compound, system, theory, remark, thickness-mode electromechanical coupling coefficient kt² [%]
wurtzite GaN doped with 8.33% Lu on the cation sites, "(0001) epitaxial film, 0% biaxial strain, alloy modeled by one Ga44Lu4N48 SQS", DFT (PBEsol), not checked against measurements, 2.8
wurtzite Al0.75Sc0.25N with Y on 8.33% of the cation sites, "(0001) film at +2% biaxial strain, one quasi-random Al32Sc12Y4N48 cell", DFT (r2SCAN), the same calculation in r2SCAN+rVV10 missed its lab check, 24.4
wurtzite GaN with 16.7% Mg and 16.7% Zr on the cation sublattice, "(0001) epitaxial film, +2% biaxial strain, alloy modeled by one Ga32Mg8Zr8N48 SQS", DFT (r2SCAN), not checked against measurements, 16.4
wurtzite AlN with O on 6.25% of the anion sites and compensating vacancies on 2.08% of the cation sites, "(0001) film at +2% biaxial strain, Al47N45O3 cell", DFT (LDA), the same calculation in r2SCAN+rVV10 missed its lab check, 13.7
wurtzite AlN with 25% Mg and 25% Hf on the cation sublattice, "fully relaxed, single Al24Mg12Hf12N48 SQS", DFT (LDA), the same calculation in r2SCAN+rVV10 missed its lab check, 41.0
wurtzite Al0.67Sc0.33N with La on 16.7% of the cation sites, "(0001) film at -2% biaxial strain, one quasi-random Al24Sc16La8N48 cell", DFT (PBEsol), the same calculation in r2SCAN+rVV10 missed its lab check, 13.1
wurtzite GaN with 4.17% Be and 4.17% Ti on the cation sublattice, "fully relaxed, single Ga44Be2Ti2N48 SQS", DFT (LDA), not checked against measurements, 1.6
wurtzite Al0.75Sc0.25N doped with 8.33% La on the cation sites, "(0001) epitaxial film, 0% biaxial strain, alloy modeled by one Al32Sc12La4N48 SQS", DFT (LDA), the same calculation in r2SCAN+rVV10 missed its lab check, 17.5
Zr-doped wurtzite AlN with Zr on 6.25% of cation sites and charge-compensating vacancies on 2.08% of cation sites, "(0001) epitaxial film, +2% biaxial strain, alloy modeled by one Al44Zr3N48 SQS", r2SCAN+rVV10, this method missed its lab check, 17.7
"AlN:As (wurtzite, 4.17% of anion sites substituted)", "σ = 0, Al48N46As2 supercell", DFT (r2SCAN), the same calculation in r2SCAN+rVV10 missed its lab check, 5.5
wurtzite AlN doped with 41.7% Sc on the cation sites, "(0001) epitaxial film, -1% biaxial strain, alloy modeled by one Al28Sc20N48 SQS", r2SCAN+rVV10, this method missed its lab check; functionals disagree widely, 20.5
wurtzite AlN with 4.17% Sr and 4.17% Sn on the cation sublattice, "fully relaxed, single Al44Sr2Sn2N48 SQS", DFT (LDA), the same calculation in r2SCAN+rVV10 missed its lab check, 8.0
wurtzite Al0.75Sc0.25N carrying Hf on the cation sublattice at 4.17% site occupancy and C on the anion sublattice at 4.17% site occupancy, "fully relaxed, single Al34Sc12Hf2C2N46 SQS", DFT (r2SCAN), the same calculation in r2SCAN+rVV10 missed its lab check, 17.7
wurtzite GaN with 8.33% Ca and 8.33% Ti on the cation sublattice, "(0001) epitaxial film, -2% biaxial strain, alloy modeled by one Ga40Ca4Ti4N48 SQS", r2SCAN+rVV10, not checked against measurements, 1.8
Zn-doped wurtzite GaN with 18.8% cation substitution and compensating N vacancies on 6.25% of N sites, "fully relaxed, single Ga39Zn9N45 SQS", DFT (PBEsol), "not checked against measurements; the gap is narrow, which makes responses unsure", 2.0
wurtzite GaN doped with 16.7% In on the cation sites, "(0001) epitaxial film, -2% biaxial strain, alloy modeled by one Ga40In8N48 SQS", DFT (LDA), not checked against measurements, 1.1
wurtzite AlN with 8.33% Mg and 8.33% Ti on the cation sublattice, "(0001) epitaxial film, -2% biaxial strain, alloy modeled by one Al40Mg4Ti4N48 SQS", DFT (r2SCAN), the same calculation in r2SCAN+rVV10 missed its lab check, 5.0
Hf-doped wurtzite ZnO with Hf on 2.08% of cation sites and charge-compensating vacancies on 2.08% of cation sites, "fully relaxed, single Zn46HfO48 SQS", hybrid DFT (HSE06), not checked against measurements, 9.7
wurtzite GaN doped with 16.7% B on the cation sites, "fully relaxed, single Ga40B8N48 SQS", DFT (r2SCAN), not checked against measurements; functionals disagree widely, 0.0
wurtzite GaN doped with 8.33% La on the cation sites, "(0001) epitaxial film, +3% biaxial strain, alloy modeled by one Ga44La4N48 SQS", DFT (PBEsol), not checked against measurements, 4.8
"wurtzite AlN doped with 16.7% La on the cation sites, with the dopants aligned in continuous columns along the c axis", "σ = 0, Al40La8N48 supercell", hybrid DFT (HSE06), the same calculation in r2SCAN+rVV10 missed its lab check, 2.2
wurtzite AlN with Lu on 16.7% of the cation sites, "stress-free, one quasi-random Al40Lu8N48 cell", DFT (LDA), the same calculation in r2SCAN+rVV10 missed its lab check, 12.9
wurtzite GaN doped with 25% Nd on the cation sites, "fully relaxed, single Ga36Nd12N48 SQS", hybrid DFT (HSE06), not checked against measurements, 4.1
wurtzite Al0.75Sc0.25N with Hf on 6.25% of the cation sites and compensating vacancies on 2.08% of the cation sites, "(0001) film at +2% biaxial strain, one quasi-random Al32Sc12Hf3N48 cell", DFT (r2SCAN), the same calculation in r2SCAN+rVV10 missed its lab check; functionals disagree widely, 28.3